{"compound": "individual Br atom on a suspended, defect-free single-layer h-BN membrane", "method": "HSE06-D3(BJ) on r²SCAN+rVV10 geometries", "remark": "barely checked against measurements", "binding energy at the most stable site (relative to the free atom, positive if bound) [eV]": 0.43, "energy relative to ½ Br2 (at its deepest site) [eV]": 0.72}
{"compound": "Al", "space_group": "Fm-3m", "system": "pair of substitutional copper (replacing aluminum) and interstitial boron atoms, supercell with 108 lattice sites", "method": "r²SCAN", "remark": "not checked against measurements; may not be converged with the k-mesh", "binding energy of the lowest-energy configuration found (positive = attractive) [eV]": 0.059}